{"formula": "BaPdPt2", "sg": "R-3m", "xc": "GGA-PBEsol", "V/N [A^3/atom]": 19.6}
{"formula": "CaLa2PdO6", "sg": "P21/c, #14", "xc": "r²SCAN", "theoretical density [g/cm3]": 6.32, "ΔE vs. competing phases [meV per atom]": -33, "atomisation energy per atom [eV/atom]": 5.83}